When the (11-20) surface of Al3VO7 (R3m) is calculated with DFT (r2SCAN), the surface energy per unit area is 1.8 J/m2.

When the (010) surface of Mo4NH2 (Pbam) is calculated with DFT (r2SCAN), the surface energy per unit area is 2.5 J/m2.

We ran DFT (r2SCAN) on a (110)-oriented V2Fe4BeSi surface (P4/mmm) (no spin) and found that its surface energy per unit area is 3.8 J/m2.

We ran DFT (r2SCAN) on a (20-21)-oriented NbCr2GaC2 surface (P63/mmc) and found that its surface energy per unit area is 2.0 J/m2.